formula  symmetry  method  result
CaIrO3-type sodium zinc fluoride  -  r2SCAN  rms atomic displacement of sodium per Cartesian direction at 0 K 0.068 Å; rms atomic displacement of zinc per Cartesian direction at 0 K 0.043 Å; rms atomic displacement of fluorine per Cartesian direction at 0 K 0.062 Å
Cs<sub>2</sub>MnF<sub>5</sub>  P4/mmm  r2SCAN+U  rms atomic displacement of cesium per Cartesian direction at 0 K 0.050 Å; rms atomic displacement of manganese per Cartesian direction at 0 K 0.044 Å; rms atomic displacement of fluorine per Cartesian direction at 0 K 0.071 Å
Zr<sub>3</sub>Zn<sub>3</sub>C  Fd-3m  r2SCAN  rms atomic displacement of zirconium per Cartesian direction at 0 K 0.035 Å; rms atomic displacement of zinc per Cartesian direction at 0 K 0.043 Å; rms atomic displacement of carbon per Cartesian direction at 0 K 0.055 Å
CaZnCoF6  P-31c  r2SCAN+U  rms atomic displacement of calcium per Cartesian direction at 0 K 0.048 Å; rms atomic displacement of zinc per Cartesian direction at 0 K 0.044 Å; rms atomic displacement of cobalt per Cartesian direction at 0 K 0.044 Å; rms atomic displacement of fluorine per Cartesian direction at 0 K 0.065 Å
Zn<sub>4</sub>TeSe<sub>3</sub>  P-43m  r2SCAN+rVV10  rms atomic displacement of zinc per Cartesian direction at 0 K 0.049 Å; rms atomic displacement of tellurium per Cartesian direction at 0 K 0.038 Å; rms atomic displacement of selenium per Cartesian direction at 0 K 0.042 Å
barium magnesium carbonate  R-3c  r2SCAN  rms atomic displacement of barium per Cartesian direction at 0 K 0.040 Å; rms atomic displacement of magnesium per Cartesian direction at 0 K 0.052 Å; rms atomic displacement of carbon per Cartesian direction at 0 K 0.053 Å; rms atomic displacement of oxygen per Cartesian direction at 0 K 0.069 Å
KC<sub>3</sub>O<sub>5</sub>N<sub>4</sub>H  P-1  r2SCAN  rms atomic displacement of potassium per Cartesian direction at 0 K 0.066 Å; rms atomic displacement of carbon per Cartesian direction at 0 K 0.067 Å; rms atomic displacement of oxygen per Cartesian direction at 0 K 0.078 Å; rms atomic displacement of nitrogen per Cartesian direction at 0 K 0.069 Å; rms atomic displacement of hydrogen per Cartesian direction at 0 K 0.148 Å
manganese chromite  Fd-3m  r2SCAN+U  rms atomic displacement of manganese per Cartesian direction at 0 K 0.041 Å; rms atomic displacement of chromium per Cartesian direction at 0 K 0.035 Å; rms atomic displacement of oxygen per Cartesian direction at 0 K 0.051 Å
Sc<sub>2</sub>In<sub>4</sub>O<sub>9</sub>  P-3c1  r2SCAN  rms atomic displacement of scandium per Cartesian direction at 0 K 0.040 Å; rms atomic displacement of indium per Cartesian direction at 0 K 0.032 Å; rms atomic displacement of oxygen per Cartesian direction at 0 K 0.054 Å
Yb<sub>2</sub>Sn  P6<sub>3</sub>/mmc  r2SCAN  rms atomic displacement of ytterbium per Cartesian direction at 0 K 0.040 Å; rms atomic displacement of tin per Cartesian direction at 0 K 0.040 Å
BaBiMgF<sub>7</sub>  P2<sub>1</sub>/c  r2SCAN  rms atomic displacement of barium per Cartesian direction at 0 K 0.041 Å; rms atomic displacement of bismuth per Cartesian direction at 0 K 0.033 Å; rms atomic displacement of magnesium per Cartesian direction at 0 K 0.053 Å; rms atomic displacement of fluorine per Cartesian direction at 0 K 0.069 Å
Y2O2(CN2)  P-3m1  r2SCAN  rms atomic displacement of yttrium per Cartesian direction at 0 K 0.035 Å; rms atomic displacement of carbon per Cartesian direction at 0 K 0.057 Å; rms atomic displacement of oxygen per Cartesian direction at 0 K 0.053 Å; rms atomic displacement of nitrogen per Cartesian direction at 0 K 0.064 Å